Computed values

1. CoVTaB5 [Cmcm, orthorhombic], compare: mixture: BEEF-vdW against the same mixture E(compound) − E(competing-phase mixture) in BEEF-vdW 44 meV atom⁻¹
2. Ni2Th2I [P63/mmc, hexagonal], compare: mixture: BEEF-vdW against the same mixture E(compound) − E(competing-phase mixture) in BEEF-vdW 70 meV atom⁻¹